{"compound": "fluorine-passivated α-Al₂O₃(0001) with 15.3 fluorine atoms per nm²", "system": "reaction Al* + 3 F* + 2 NH3(g) → Al vacancy + AlF(NH2)2(g) + 2 HF(g) at a top Al atom (originally bonded to 3 O and 3 F), 1.37 nm² supercell", "method": "rev-vdW-DF2//r2SCAN+rVV10", "remark": "r2SCAN+rVV10 missed its lab check on which materials etch", "overall reaction energy per atom removed [eV]": 5.83}
{"compound": "bulk GaF3", "space_group": "R-3c", "system": "etch reaction GaF3(s) + 2 CH3CN(g) → GaF3(CH3CN)2(g)", "method": "RPBE//r2SCAN+rVV10", "remark": "only r2SCAN+rVV10 has a lab check's verdict", "overall reaction energy per atom removed [eV]": 0.13}
{"compound": "fluorinated (1̄11) facet of m-ZrO₂ carrying 18.0 F per square nanometre", "system": "reaction Zr* + 4 F* + NH3(g) → Zr vacancy + ZrF3(NH2)(g) + HF(g) at a top Zr atom (originally bonded to 6 F; already out on the surface, 6.4 Å from its lattice site), rebuilt surface structure, A_cell = 1.33 nm²", "method": "HSE06-D3(BJ)//r2SCAN+rVV10", "remark": "r2SCAN+rVV10 missed its lab check on which materials etch; the surface has many rebuilt forms, and lower ones may exist; the surface is metastable, as it has a lower form", "overall reaction energy per atom removed [eV]": 3.64}
{"compound": "bulk InF3", "space_group": "R-3c", "system": "etch reaction InF3(s) + 2 Hacnac(g) → InF(acnac)2(g) + 2 HF(g) (acnac = 4-iminopent-2-en-2-olate)", "method": "HSE06-D3(BJ)//r2SCAN+rVV10", "remark": "only r2SCAN+rVV10 has a lab check's verdict", "overall reaction energy per atom removed [eV]": 2.03}
{"compound": "CuCl(110)", "system": "reaction Cu* + Cl* + NH3(g) → Cu vacancy + CuCl(NH3)(g) at a top Cu atom (originally bonded to 3 Cl), 1.60 nm² cell", "method": "rev-vdW-DF2//r2SCAN+rVV10", "remark": "not checked against measurements; the whole slab distorted, so it may not be the real surface", "overall reaction energy per atom removed [eV]": 0.65}
{"compound": "HfF₄ (bulk)", "space_group": "C2/c", "system": "etch reaction HfF4(s) + 2 N2H4(g) → HfF4(N2H4)2(g)", "method": "RPBE//r2SCAN+rVV10", "remark": "only r2SCAN+rVV10 has a lab check's verdict", "overall reaction energy per atom removed [eV]": -0.84}
{"compound": "LaF₃ (bulk)", "space_group": "P-3c1", "system": "etch reaction LaF3(s) + 2 Htfac(g) → LaF(tfac)2(g) + 2 HF(g) (tfac = trifluoroacetylacetonate)", "method": "rev-vdW-DF2//r2SCAN+rVV10", "remark": "only r2SCAN+rVV10 has a lab check's verdict", "overall reaction energy per atom removed [eV]": 3.37}
{"compound": "SnF₄ (bulk)", "space_group": "I4/mmm", "system": "etch reaction SnF4(s) + 4 H2(g) → SnH4(g) + 4 HF(g)", "method": "ωB97M-V//r2SCAN+rVV10", "remark": "only r2SCAN+rVV10 has a lab check's verdict", "overall reaction energy per atom removed [eV]": 3.05}
{"compound": "CaF₂ (bulk)", "space_group": "Fm-3m", "system": "etch reaction CaF2(s) + 2 C2H6(g) → Ca(C2H5)2(g) + 2 HF(g)", "method": "RPBE//r2SCAN+rVV10", "remark": "only r2SCAN+rVV10 has a lab check's verdict", "overall reaction energy per atom removed [eV]": 8.96}
{"compound": "HfF₄ (bulk)", "space_group": "C2/c", "system": "etch reaction HfF4(s) + DME(g) → HfF4(DME)(g) (DME = 1,2-dimethoxyethane)", "method": "ωB97M-V//r2SCAN+rVV10", "remark": "only r2SCAN+rVV10 has a lab check's verdict", "overall reaction energy per atom removed [eV]": 1.25}
{"compound": "fluorinated anatase TiO2(101), with 10.3 F per nm²", "system": "reaction Ti* + 4 F* + 2 SiI4(g) → Ti vacancy + TiF2I2(g) + 2 SiFI3(g) at a top Ti atom (originally bonded to 4 O and 2 F), 1.16 nm² cell", "method": "HSE06-D3(BJ)//r2SCAN+rVV10", "remark": "r2SCAN+rVV10 missed its lab check on which materials etch", "overall reaction energy per atom removed [eV]": 3.36}